Calculated properties

crystal	symmetry	theory	result
C$_{20}$H$_{14}$Cl$_{2}$N$_{2}$	P-1	r²SCAN+rVV10	⟨q$_{Bader}$⟩(C) 0.10 e; ⟨q$_{Bader}$⟩(H) 0.07 e; ⟨q$_{Bader}$⟩(N) -1.28 e; ⟨q$_{Bader}$⟩(Cl) -0.25 e
CaLa$_{2}$N	R-3m	r²SCAN+rVV10	electronic DOS at the Fermi energy 0.81 per eV per atom